Calculations on tricarbonyl(trimethylenemethane)ruthenium adsorbed on a full inhibitor layer of 1,2,4-triazole (bound by triazole + OH* → C2H2N3* + H2O; 3.4 per nm²), less one molecule per cell, on a-SiO<sub>2</sub> with an OH site density of 4.1 sites/nm² (1.45 nm² supercell) with ωB97M-V//r2SCAN+rVV10 (remark: not checked against measurements; one patch of a glass that a learned potential made; the slab has a lower form) yield a molecular E<sub>ads</sub>, negative for exothermic adsorption of -0.70 eV.